Within r²SCAN, AuGaO2 (space group P42/mmc) is found to have a net magnetic moment μ of 0.00 Bohr magnetons per atom.
GeO(SeO₄) (space group #15) was studied in r²SCAN, where its net magnetic moment μ equals 0.00 Bohr magnetons per atom.
Ti₇V₂Sn₂C₈ (space group #156) was studied in r²SCAN (remark: the magnetic order is undecided), where its net magnetic moment μ equals 0.03 Bohr magnetons per atom.
Y₃Sc₃MoSb₂ (space group #189) was studied in r²SCAN, where its net magnetic moment μ equals 0.02 Bohr magnetons per atom.
MgVSiO4 (space group P4122) was studied in r2SCAN+U, where its net magnetic moment μ equals 0.00 Bohr magnetons per atom.
CaNdAlO₄ (space group #63) was studied in r²SCAN (remark: 4f moments left out), where its net magnetic moment μ equals 0.00 Bohr magnetons per atom.
La3YSe6 (space group R-3) was studied in r²SCAN, where its net magnetic moment μ equals 0.00 Bohr magnetons per atom.
Within r2SCAN+rVV10, NaAgNi₂V₂O₈ (space group #2) is found to have a net magnetic moment μ of 0.00 Bohr magnetons per atom.
Sr₂Ca₃Si₂N₆ (space group #15) was studied in r²SCAN, where its net magnetic moment μ equals 0.00 Bohr magnetons per atom.
NiIrSn (space group #194) was studied in r²SCAN, where its net magnetic moment μ equals 0.00 Bohr magnetons per atom.
Within r²SCAN, Ba₄Ir₃Si₂₀ (space group #223) is found to have a net magnetic moment μ of 0.00 Bohr magnetons per atom.
Sr₂BeMnO₅ (space group #74) was studied in r²SCAN, where its net magnetic moment μ equals 0.00 Bohr magnetons per atom.
CdSnF4 (space group Pnna) was studied in PBEsol, where its net magnetic moment μ equals 0.00 Bohr magnetons per atom.
MgPtGe (space group #189) was studied in PBEsol, where its net magnetic moment μ equals 0.00 Bohr magnetons per atom.
WRe₂N (space group #156) was studied in r²SCAN, where its net magnetic moment μ equals 0.00 Bohr magnetons per atom.
YAl₃C₃ (space group #194) was studied in r²SCAN, where its net magnetic moment μ equals 0.00 Bohr magnetons per atom.
Zr₈GeSi₇ (space group #8) was studied in r²SCAN, where its net magnetic moment μ equals 0.00 Bohr magnetons per atom.
Within r2SCAN+rVV10, Al3SbTe3 (space group P21) is found to have a net magnetic moment μ of 0.00 Bohr magnetons per atom.
Cd₅ZnO₆ (space group #12) was studied in HSE06, where its net magnetic moment μ equals 0.00 Bohr magnetons per atom.
V₂CrB₆ (space group #191) was studied in revTPSS (remark: the magnetic order is undecided), where its net magnetic moment μ equals 0.11 Bohr magnetons per atom.
Within r²SCAN, ScTi₂Si₆ (space group #63) is found to have a net magnetic moment μ of 0.00 Bohr magnetons per atom.
TaNi₁₃Pd₂Al₄ (space group #12) was studied in r²SCAN, where its net magnetic moment μ equals 0.12 Bohr magnetons per atom.
Rb₄Ag₃₃Cl₂ (space group #147) was studied in r2SCAN+rVV10, where its net magnetic moment μ equals 0.00 Bohr magnetons per atom.
Within r²SCAN, La2TaN2S2 (space group I4/mmm) is found to have a net magnetic moment μ of 0.00 Bohr magnetons per atom.
Within r²SCAN, LuFe₂P₂ (space group #139) is found to have a net magnetic moment μ of 0.00 Bohr magnetons per atom.
TiSn₂O₆ (space group #60) was studied in r²SCAN, where its net magnetic moment μ equals 0.00 Bohr magnetons per atom.
Within r²SCAN, Ba₆ZrTi₄TaN₁₂ (space group #11) is found to have a net magnetic moment μ of 0.00 Bohr magnetons per atom.
Mn₄Co₄Rh₄SnSb₃ (space group #215) was studied in r²SCAN, where its net magnetic moment μ equals 1.44 Bohr magnetons per atom.
HgF₂·H₂O (space group #2) was studied in r2SCAN+rVV10, where its net magnetic moment μ equals 0.00 Bohr magnetons per atom.
Within r²SCAN, Zr4As3 (space group I-43d) is found to have a net magnetic moment μ of 0.00 Bohr magnetons per atom.
Within r2SCANh, Mg₃Zn₁₂GeSe₁₆ (space group #217) is found to have a net magnetic moment μ of 0.00 Bohr magnetons per atom.
ThScAl (space group #99) was studied in r²SCAN, where its net magnetic moment μ equals 0.00 Bohr magnetons per atom.